DFT results

DFT-LDA gives Cd2NH (space group R-3m, #166) an elastic stiffness c44 of -43.88 GPa.
r2SCAN meta-GGA predicts that SrH2PbO2BrCl (space group Cm, #8) (+3% uniaxial strain along [100]) has a static k value of 12.5.
r2SCAN+D4 gives ordered SrS0.2Se0.8 (space group I4/mmm, #139) (remark: doubtful: it includes the strain energy of another functional's geometry) a formation energy of -2.40 eV per atom.
DFT (PBEsol) predicts that La6Al3ZnCd2 (space group Cmmm) has a polycrystalline longitudinal sound velocity of 3.626 km s⁻¹, a transverse acoustic velocity v_T in polycrystalline form of 1.932 km s⁻¹ and a Debye temperature (elastic) of 214.4 K.